First-principles data

PtNiCu₂ (space group P4/mmm, no. 123) (lattice parameters set to Cu₂NiCo values) was studied in LDA, where its average Fermi velocity equals 2.876 10⁵ m/s and its maximum site-projected spin moment equals 0.000 Bohr magnetons.
AlAuPt₂ (space group P4/mmm, no. 123) (lattice parameters set to Pt₂CuAl values) was studied in PBEsol (remark: doubtful), where its average Fermi velocity equals 3.497 10⁵ m/s.
Within HSE06, RhPt₃ (space group Pm3̄m, no. 221) (under an applied pressure of 2 GPa) (remark: doubtful) is found to have an average Fermi velocity of 3.921 10⁵ m/s.
TaHf₂N (space group Cmmm, no. 65) was studied in optB86b-vdW (remark: doubtful), where its average Fermi velocity equals 4.068 10⁵ m/s.
Within r²SCAN, CaGe (space group Cmcm) (+1.5% biaxial strain in the (001) plane) (remark: doubtful) is found to have an average Fermi velocity of 3.887 10⁵ m/s.
Within LDA, CuAg (space group P4/nmm, no. 129) (lattice parameters set to RhCu values) (remark: doubtful) is found to have an average Fermi velocity of 10.23 10⁵ m/s.
Within MGGAC, MoGeO₂ (space group C2/m, no. 12) ((010)-plane biaxial strain: -1%) is found to have an average Fermi velocity of 6.596 10⁵ m/s.
AuTa (space group P2₁/m, no. 11) (lattice parameters set to VAu values) was studied in r²SCAN, where its average Fermi velocity equals 5.704 10⁵ m/s.
Within LDA, CuAgLi (space group Imm2, no. 44) (lattice parameters set to AuAgCu values) (remark: doubtful) is found to have an average Fermi velocity of 8.941 10⁵ m/s.
ordered Mg₀.₅Cd₀.₅ (space group P4/mmm, no. 123) (lattice parameters set to PdCd values) was studied in AM05 (remark: doubtful), where its average Fermi velocity equals 12.30 10⁵ m/s.
La2NiPd (space group P4/mmm) was studied in LDA (remark: doubtful), where its average Fermi velocity equals 3.913 10⁵ m/s.
Within r²SCAN, ZrIr2Zn (space group P4/mmm) (remark: doubtful) is found to have an average Fermi velocity of 5.884 10⁵ m/s.